Simulation summary

crystal	symmetry	case	theory	remark	isotropic ¹⁷⁷Hf hyperfine coupling a [MHz]	axial ¹⁷⁷Hf hyperfine coupling b (A∥ = a + 2b) [MHz]
monoclinic HfO2	P21/c	Mo replacing Hf (Mo(Hf)), charge -3, spin 1/2, about C1 symmetry, nucleus: Hf with 7 O at 1.99 to 2.29 Å, 3.89 Å from the atom with the most spin	r2SCAN on HSE06 geometries	hardly checked against measurements for such a metal; this charge is never the stable one; the isotropic part lacks core polarization	6.61	0.28